PET-OMAD-S (machine-learned potential) predicts that Cu2RuSc8 [C2/m] has a GH of 36.20 GPa, a VRH Young's modulus of 93.86 GPa, a Hill-averaged Poisson ratio of 0.296, a longitudinal sound speed in the polycrystalline material of 5.248 km/s, a polycrystalline transverse sound velocity of 2.823 km/s and a Debye temperature from elastic wave velocities of 348.4 K.

DFT-PBEsol predicts that BaSiTe3 [P-1] has a GH of 9.24 GPa, a VRH Young's modulus of 23.53 GPa, a Hill-averaged Poisson ratio of 0.273, a longitudinal sound speed in the polycrystalline material of 2.381 km/s and a polycrystalline transverse sound velocity of 1.330 km/s.

PET-OMat-S (machine-learned potential) predicts that Co4NiPtAl6 [C2/m] has a GH of 60.39 GPa, a VRH Young's modulus of 161.5 GPa, a highest Gamma-point phonon wavenumber of the calculated cell of 384.5 cm⁻¹, a mixing energy relative to Co2PtAl3 and Co2NiAl3 in the Cmmm structure of 4.933 meV atom⁻¹, a Hill-averaged Poisson ratio of 0.337 and a longitudinal sound speed in the polycrystalline material of 5.790 km/s.

PET-OMAD-S (machine-learned potential) gives Co4CuO8Pt3 [R-3m] a GH of 99.33 GPa, a VRH Young's modulus of 261.9 GPa, a C11 of 348.5 GPa, a C12 of 131.6 GPa, a C13 of 171.0 GPa and a C33 of 611.4 GPa.